{"formula": "hydroxylated m-HfO2(-111) with 2.3 terminal and 2.3 bridging OH groups per nm²", "case": "band of the symmetric C-H stretch of CH3 bonded to Si (the higher in wavenumber of 2 such; one mode per cell) at the reacting site after the step O-H* + SiMe2(NMe2)2 → O-SiMe2(NMe2)* + HNMe2, 1.3 nm² supercell", "xc": "r2SCAN+rVV10", "remark": "not checked against measurements; the product may have lower forms", "surface-normal component of the infrared intensity per cell [km/mol]": 4.8}
{"formula": "amorphous Ga-Zn oxide (Ga:Zn = 1:1)", "case": "Ga atom (bonded to 4 O; 3.25 Å from the defect) at interstitial H (charge -1; as H on metal; nearest metals Zn at 1.7 Å, Zn at 1.9 Å, Ga at 2.4 Å, Ga at 3.2 Å and Zn at 3.3 Å)", "xc": "HSE06 on r2SCAN geometries", "remark": "such values missed their lab check; a learned potential made the glass; usually not the lowest form at this charge", "⁷¹Ga quadrupolar coupling constant C_Q [MHz]": 22.7}
{"formula": "neutral Fe atom interacting with a neutral Br atom in vacuum", "case": "most stable electronic state found", "xc": "scalar-relativistic r2SCAN", "E(HOMO) at a distance of 0.25 Å [eV]": -5.31, "E(HOMO) at a distance of 0.3 Å [eV]": -5.54, "E(HOMO) at a distance of 0.35 Å [eV]": -3.09, "E(HOMO) at a distance of 0.4 Å [eV]": -3.12, "E(HOMO) at a distance of 0.45 Å [eV]": -3.24, "E(HOMO) at a distance of 0.5 Å [eV]": -3.61}
{"formula": "gas-phase reaction SiMe2(OMe)2 + H2O → SiMe(OH)(OMe)2 + CH4", "xc": "transition-state theory on CCSD(T)//PBE0-D3(BJ)", "remark": "not checked against measurements; the barrier from the reactants' complex may be much higher", "log10 of the reaction frequency per molecule (s⁻¹) in 100 Pa of co-reactant at 200 °C": -18.7, "log10 of the reaction frequency per molecule (s⁻¹) in 100 Pa of co-reactant at 300 °C": -15.1, "log10 of the reaction frequency per molecule (s⁻¹) in 100 Pa of co-reactant at 400 °C": -12.6}
{"formula": "alpha-quartz SiO2", "sg": "P3221", "case": "As on Si's site next to S on O's site, charge -1, atom: S with 1 Si at 2.08 Å and 1 As at 2.28 Å, part of the defect", "xc": "r2SCAN", "S Bader charge q (ground state) [e]": -1.06}
{"formula": "gaseous SnEtCl", "case": "name: chloro(ethyl)tin", "xc": "B2GP-PLYP-D3(BJ)//ωB97X-D3(BJ)", "remark": "not checked against measurements", "first vertical ionization energy [eV]": 8.46, "adiabatic ionization energy (AIE) [eV]": 8.08, "E(neutral) − E(anion) with both at the neutral equilibrium geometry [eV]": 1.03, "EA_adiab [eV]": 1.21, "first VDE of the corresponding monoanion [eV]": 1.28}
{"formula": "(110) facet of MgF2", "case": "ligand transfer F* + HCl → Cl* + HF, which hands Cl to a top Mg atom (originally bonded to 5 F), surface unit cell of 1.58 nm²", "xc": "rev-vdW-DF2//r2SCAN+rVV10", "remark": "not checked against measurements; the ligand ends on another atom", "reaction energy at infinite separation of both reactants and products [eV]": 0.41}
{"formula": "isolated Ag atom on defective free-standing ML GaS (one V_S, upper face)", "xc": "HSE06+rVV10 on r2SCAN+rVV10 geometries", "remark": "not checked against measurements", "top-to-bottom penetration barrier (Eb) from the as-landed adsorbed state [eV]": 2.20, "penetration barrier from below, relative to the landing site [eV]": 1.29}
{"formula": "gaseous AlF(OH)2⁻", "case": "doublet, anion of: fluorodihydroxoaluminium", "xc": "ωB97X-D3(BJ)", "minimum Hirshfeld spin population on an OH ligand": 0.07, "maximum Hirshfeld spin population on a single hydroxo ligand": 0.09}
{"formula": "gaseous TiFCl", "case": "name: chlorofluorotitanium", "xc": "binary-encounter-Bethe (BEB) theory on Hartree-Fock orbitals with an ωB97M-V threshold", "remark": "not checked against measurements; Hartree-Fock's electronic state may differ from DFT's", "rate coefficient for ionization by electron impact (Maxwell–Boltzmann distribution, k_BT_e = 2 eV) [m³/s]": 2.1e-16, "rate coefficient for ionization by electron impact (Maxwell–Boltzmann distribution, k_BT_e = 3 eV) [m³/s]": 1.5e-15, "rate coefficient for ionization by electron impact (Maxwell–Boltzmann distribution, k_BT_e = 5 eV) [m³/s]": 9.8e-15, "rate coefficient for ionization by electron impact (Maxwell–Boltzmann distribution, k_BT_e = 10 eV) [m³/s]": 5.1e-14}
{"formula": "gas-phase dissociative electron attachment e⁻ + AlMe(OEt) → Al(OEt) + CH3⁻", "xc": "r2SCAN-D4//ωB97X-D3(BJ)", "remark": "not checked against measurements", "0 K thermochemical threshold energy [eV]": 1.61}
{"formula": "amorphous Si3N4 with 4.3 NH2 and 4.3 NH per nm²", "case": "reaction N-H* + MoOF4 → N-MoOF3* + HF at a full inhibitor layer of acetylacetone (enol) (bound by Hacac + NH2* → C5H7O2* + NH3; 3.4 per nm²), 1.16 nm² cell, gas at 10 Pa", "xc": "transition-state theory on optB88-vdW//r2SCAN+rVV10", "remark": "not checked against measurements; from a constrained structure, not a true saddle; its edge-sharing tetrahedra may be unusually reactive; one patch of a glass that a learned potential made; the slab has a lower form; with estimated vibrations", "common logarithm of the net per-site reaction rate in s⁻¹ at 250 °C, competition from other reactions ignored": -5.4, "common logarithm of the net per-site reaction rate in s⁻¹ at 400 °C, competition from other reactions ignored": -3.8, "common logarithm of the net per-site reaction rate in s⁻¹ at 550 °C, competition from other reactions ignored": -2.8}
{"formula": "CrB-type HfAl", "case": "axes a < c < b", "xc": "PBEsol + Boltzmann transport with electron-phonon scattering", "remark": "the same calculation in r2SCAN missed its lab check", "electrical resistivity due to phonon scattering at 295 K, current along a [micro-ohm cm]": 16.4, "ρph along the b axis at 295 K [micro-ohm cm]": 48.7, "ρph along the c axis at 295 K [micro-ohm cm]": 39.0, "phonon-limited resistivity 3/Tr(σ) at 295 K [micro-ohm cm]": 28.0, "electron mean free path λ at 295 K, from the ρλ product and the phonon-limited resistivity [nm]": 4.58}
{"formula": "substitutional Cl on the O site in amorphous In-Zn-O (In:Zn = 1:5)", "case": "in place of an O atom that was bonded to four Zn atoms at 1.96, 1.99, 2.01 and 2.09 Å", "xc": "DD-PBE0", "remark": "a learned potential made the glass; not checked against measurements; one site in one model", "reaction energy Er for occupying the vacant O site from ½Cl2 (charge state going from 0 to +1, electron chemical potential at the CBM, negative if downhill) [eV]": -1.56, "reaction energy Er for occupying the vacant O site from ½Cl2 (charge state going from +2 to +1, electron chemical potential at the CBM, negative if downhill) [eV]": -1.59}
{"formula": "adsorbed layer of nitrogen atoms on the Si termination of HfSi(210) (lattice constants a > c > b)", "case": "1.07 nm² surface supercell", "xc": "rev-vdW-DF2", "eΦ at an adsorbate coverage of 0.9 per nm² [eV]": 4.57, "average Bader charge per adsorbate at a coverage of 0.9 nm⁻² [e]": -1.80, "eΦ at an adsorbate coverage of 3.7 per nm² [eV]": 4.94, "average Bader charge per adsorbate at a coverage of 3.7 nm⁻² [e]": -1.79, "eΦ at an adsorbate coverage of 5.6 per nm² [eV]": 5.16, "average Bader charge per adsorbate at a coverage of 5.6 nm⁻² [e]": -1.82}
{"formula": "F-covered bixbyite In2O3(111) with 3.4 F atoms per nm²", "case": "reaction In* + 3 F* + 2 SiCl4(g) → In vacancy + InFCl2(g) + 2 SiFCl3(g) at a top In atom (originally bonded to 3 O and 3 F), surface unit cell of 1.78 nm²", "xc": "ωB97M-V//r2SCAN+rVV10", "remark": "r2SCAN+rVV10 missed its lab check on which materials etch", "ΔE_overall per atom removed [eV]": 4.32}